Formula & Case & Theory & Remark & Result \\
\hline
hybrid organosilica glass (SiCOH) with CH2 substituted for one in four bridging oxygens (simulation cell Si32C16O48H32) & reaction Si-O + H2 → Si-H + H-O of one molecule with one Si-O bond, for one representative 1.63 Å Si–O bond, attacked Si coordinated by 4 O, leaving O by 2 Si, Si–O–Si angle 144° & PBE0-D3(BJ) on r2SCAN+rVV10 geometries & the glass is a bond-switching model & calculated zone-center band gap of the bare supercell before adding the molecule 7.01 eV; calculated Γ-point band gap of the supercell in the pre-reaction complex 7.10 eV; calculated supercell bandgap at the Γ point in the transition state 6.82 eV; calculated Γ–Γ gap of the periodic cell in the product configuration 7.04 eV \\
a-Al2O3 & reaction Al-O + HCl → Al-Cl + H-O of one molecule with one Al-O bond, for cleavage of one 1.77 Å bond selected for a low transition-state energy, where the attacked Al has 4 O neighbors and the departing O has 3 Al neighbors, with angles of 91° and 138° to the bond at that O & PBE0-D3(BJ) on r2SCAN+rVV10 geometries & a learned potential made the glass; the molecule falls apart with next to no barrier; the attacked bond doesn't fully break & calculated Γ–Γ gap of the periodic cell in the product configuration 6.34 eV \\